Simulation summary

## Zr2TiAgN [P4/mmm, No. 123]
r2SCAN meta-GGA results
remark: metallic, and in good metals electrons carry most of the heat
B/G: 1.87
longitudinal speed of sound: 6.20 km/s
transverse wave speed cT: 3.46 km/s
average elastic wave velocity vm: 3.85 km/s
Debye temperature: 450 K
minimal lattice thermal conductivity (k_min): 1.1 W/(m K)